ZrSi2-type HfSi2; r2SCAN meta-GGA; D(E) averaged from about 0.4 eV below to about 0.4 eV above E_F 0.241 states/eV per atom
A15 Mo3Os (space group Pm-3n), cobalt replacing osmium (CoOs), 1-in-8 replacement; r2SCAN meta-GGA; D(E) averaged from about 0.4 eV below to about 0.4 eV above E_F 0.931 states/eV per atom; spin polarization near the Fermi level -1.46 %; cell spin magnetic moment 2.484 Bohr magnetons; largest local spin magnetic moment μ_spin 1.736 Bohr magnetons